alpha-Al2O3 (R-3c), Cl on O's site next to Hf on Al's site, charge +1, spin 1/2, about C1 symmetry, nucleus: Al with 5 O at 1.77 to 2.04 Å and 1 Cl at 2.13 Å, 4.06 Å from the atom with the most spin by HSE06 (remark: the isotropic part lacks core polarization) -> isotropic ²⁷Al HFCC 46.8 MHz, ²⁷Al dipolar hyperfine coupling b (A_∥ = a_iso + 2b) 2.36 MHz
w-aluminium nitride, C–Li complex (C_N–Li_Al), charge -2, spin 1/2, about C3v symmetry, nucleus: Al with 4 N at 1.87 to 1.90 Å, 4.25 Å from the atom with the most spin, mean of 6 alike by HSE06 (remark: the isotropic part lacks core polarization) -> isotropic ²⁷Al HFCC 1.09 MHz, ²⁷Al dipolar hyperfine coupling b (A_∥ = a_iso + 2b) 0.38 MHz